Computed values

PET-OMat-S (machine-learned potential) predicts that Yb4SiSe3 in I4/mmm has a C44 of 25.69 GPa, a Poisson's ratio from the Hill-averaged bulk and shear moduli of 0.267, a polycrystalline longitudinal sound velocity of 3.976 km/s, a polycrystalline transverse sound velocity of 2.242 km/s and a Debye characteristic temperature from elastic data of 261.7 K.
MACE-MPA-0 (machine-learned potential) gives Sc4ZrNi5 in P4/mmm a C44 of 38.92 GPa, a Poisson's ratio from the Hill-averaged bulk and shear moduli of 0.326, a polycrystalline longitudinal sound velocity of 5.342 km/s, a polycrystalline transverse sound velocity of 2.715 km/s and a Debye characteristic temperature from elastic data of 357.9 K.